{"formula": "AlGaIn₂S₆", "sg": "P1", "xc": "GGA-PBEsol", "remark": "doubtful", "harmonic mean of the directional hole effective masses [m_0]": 0.777}